Calculated properties

Calculations on a vanadium substitutional on Cd (site 1 of 2) in Mg2Cd3Te5 (space group Cm, monoclinic) (1 out of 9) with DFT-r2SCAN yield a net spin magnetic moment per cell of 3 Bohr magnetons and a largest local spin magnetic moment μ_spin of 2.685 Bohr magnetons. Calculations on H_{i}⁰ in Cd4HgTe5 (space group Cm, monoclinic) (vs. pure elements, 30 atoms/cell) with DFT-HSE06 (remark: doubtful: it includes the strain energy of another functional's geometry) yield an energy of formation of 1.85 eV. Calculations on Pb_{Ga} (site 2 of 3) in MnGa (space group R-3m, rhombohedral) (1 out of 13) with HSE12s (remark: doubtful) yield a net spin magnetic moment per cell of 49.87 Bohr magnetons. With PET-OMat-S (machine-learned potential), we obtain for BaMg2Au3 (space group P4/mmm, tetragonal) a K_0 of 53 GPa.